DFT results

CoSi₂ (cobalt silicide) [Fm3̄m, #225], randomly placed Ag atoms on Co sites, Co-site fraction 17%, overall site fraction 5.8/100 by DFT (PBEsol) -> shortest distance from Ag to the nearest Ag 3.72 Å, shortest distance from Ag to the nearest Co 3.69 Å, shortest distance from Ag to the nearest Si 2.43 Å, shortest distance from Co to the nearest Co 3.63 Å, shortest distance from Co to the nearest Si 2.19 Å, shortest distance from Si to the nearest Si 2.45 Å
GaN capped with Si₃N₄ on its polar surfaces, N atom (bonded to 3 Ga at 1.84 to 1.86 Å; 2.6 Å from the defect's centre; 0.9 Å into the GaN from the interface at the N face (000-1) of GaN) at interstitial H (charge -1; 1.0 Å into the amorphous Si3N4 from the interface at the N face (000-1) of GaN) in a stack by r2SCAN ΔSCF on HSE06 geometries (remark: atoms' shifts narrowly missed their lab check; one small model of the interface) -> core-level N 1s binding-energy shift (relative to the mean line inside the GaN without the defect) -1.49 eV
α-cristobalite SiO₂(101) surface with 4.9 single silanol groups per nm², band of the bend of CH bonded to two C and Ru (the 5th highest in wavenumber of 6 such; 2 modes per cell) at the reacting site after the step O-H* + RuCpEt(CO)2 → O-Ru(C5H5)(CO)2* + C2H6, in-plane cell area of 1.6 nm² by DFT (PBEsol) (remark: not checked against measurements; the product may have lower forms) -> infrared intensity (per cell, field normal to the surface) 1.2 km/mol
ordered Mg₀.₅Zn₀.₅O [Pmc2₁, #26], B substituting for O, ordered alloy, 2a site coordinated by 2 Mg and 2 Zn at an average distance of 1.98 Å, chemical potentials set to those of the pure elements by r2SCAN with HSE06 band edges (remark: an unsure finite-size correction; not checked against measurements) -> formation energy with Fermi level in mid gap 4.75 eV, most stable charge with Fermi level in mid gap 3 e
bare Pt(111), ordered monolayer of the carboxylic acid C5H10O2 (R-COOH → RCOO* + ½ H2, R = butyl), 5 molecules per nm², 1 per cell by rev-vdW-DF2 (remark: this kind of calculation missed its lab check; such changes were mostly too negative) -> change in work function on coating -2.24 eV
bare Co(0001), reaction NMe2* → NMe* + CH3* (ligand's decomposition on a metal; following HNMe2 → NMe2* + H), 0.84 nm² cell by rev-vdW-DF2//r2SCAN+rVV10 (remark: not checked against measurements) -> reaction energy -0.46 eV, reaction energy (to the product, at the best site found) -0.56 eV
(0001) surface of β-Si₃N₄ covered with NH₂ (6.0 nm⁻²) and NH (6.0 nm⁻²), reaction N-H* + Si2H6 → N-SiH2(SiH3)* + H2 (first ligand exchange), in-plane supercell area of 1.50 nm² by r2SCAN+rVV10 -> calculated gap of the thin slab with its surface states (before the step) 3.70 eV, calculated gap of the thin slab with its surface states (at the transition state) 4.07 eV
wurtzite ZnO with Y on 4.17% of the cation sites and compensating vacancies on 2.08% of the cation sites, stress-free, one quasi-random Zn45Y2O48 cell by r2SCAN+rVV10 -> volume per cation site 23.59 Å³, c/a ratio 1.599, mean internal parameter u 0.3806
amorphous InGaO_x (In/Ga = 1/2), O atom (bonded to 2 In and 1 Ga; 2.85 Å from the defect) at an O vacancy with one H 2.3 Å away (charge -1; as H on metal; the missing O was bonded to 1 In and 3 Ga; the metals nearest to the vacant site are Ga at 1.6 Å, Ga at 1.7 Å, Ga at 2.3 Å, In at 2.7 Å and Ga at 3.3 Å) by HSE06 on r2SCAN geometries (remark: such values missed their lab check; a learned potential made the glass; metals trap two of the electrons, and in HSE06 such forms are almost never as stable as charge +1) -> quadrupole coupling C_Q of ¹⁷O 5.19 MHz
Σ75 (7-51)[11-2] symmetric tilt grain boundary in rock-salt HfN by r2SCAN + Landauer transport (remark: this method missed its lab check on pure metals' clean boundaries; may not be converged) -> specific resistance 1.30 fΩ m², mean electron reflection probability 59.9 %, Landauer conductance per area 0.4617 ×10¹⁵ S/m²
P at an Ta site in a-Ta₄N, site average by RPBE on r2SCAN geometries (remark: not checked against measurements; a learned potential made the glass) -> substitution energy (against bulk P and bulk Ta) -0.86 eV
amorphous GaZnO_x (Ga/Zn = 2/1), O atom (neighbours Ga at 1.82 Å (which has 4 O), Ga at 1.82 Å (4 O), Zn at 2.39 Å (5 O); 2.96 Å from the defect) at interstitial H (charge -1; as H on metal; nearest metals Ga at 1.5 Å, Ga at 2.5 Å, Ga at 2.8 Å, Ga at 3.0 Å and Ga at 3.1 Å) by LAK on r2SCAN geometries (remark: such values missed their lab check; a learned potential made the glass; usually not the lowest form at this charge) -> quadrupole coupling C_Q of ¹⁷O -5.88 MHz, field-gradient asymmetry η 0.67
B-doped InGaZnO₄ (R3m, 11.1% of Zn sites substituted, 1.4×10²¹ cm⁻³), host crystal with unmixed Ga and Zn layers at its undoped r2SCAN lattice constants, regularly spaced neutral dopants on sites with mirror symmetry only, without spin-orbit effects by r2SCAN meta-GGA (remark: not checked against measurements; another form is close in energy, and other methods may prefer it) -> band velocity relative to the undoped band's (corrected for the array's band folding, at the Fermi surface) 0.98, spectral weight kept by the unfolded band (at the Fermi surface) 94 %, share of the band on B (at the Fermi surface) 0.4 %, share of the band on the replaced atom before doping (at the Fermi surface) 0.8 %
near-interfacial V_O in an amorphous HfO₂/In₂O₃ bilayer, both layers amorphous, 5.4 Å from interface 1 in a-HfO₂, coordinated by 2 Hf, E_F at the a-In₂O₃ VBM, chemical potential referenced to O₂ molecules by HISS (remark: one site in one model; a nearby site is lower; a lower state of another sort isn't counted; not converged with the cell's size; a lower structure may be missing; not checked against measurements) -> formation energy (charge +2) -1.29 eV
monoclinic ZrO₂ [P2₁/c, #14], defect pair of Al substituting for Zr and La substituting for Zr, charge state -1, total spin 1/2, approximate point group C1 by PBEsol on HSE06 geometries (remark: this charge is never the stable one) -> net spin on all the Al atoms 0.00 electrons, net spin on all the La atoms 0.02 electrons, net spin on all the O atoms 1.00 electrons, net spin on all the Zr atoms -0.01 electrons
non-crystalline In–Ga–Zn oxide with [In]:[Ga]:[Zn] = 2:3:1, O atom (bonded to 2 In and 2 Ga; 2.76 Å from the defect) at an O vacancy holding one H (charge +1; as H on metal; the missing O was bonded to 2 In and 2 Ga; nearest metals In at 2.1 Å, Ga at 2.2 Å, Ga at 2.4 Å, In at 2.5 Å and Zn at 2.9 Å) by r2SCAN meta-GGA (remark: not checked against measurements; a learned potential made the glass; without the cell's charged background, about 0.2 eV higher per unit of positive charge; with the core hole its sign may differ) -> initial-state O 1s binding-energy shift (relative to its element's mean in the defect-free film) 0.27 eV, initial-state O 1s binding-energy shift (relative to the same atom without the defect) 0.29 eV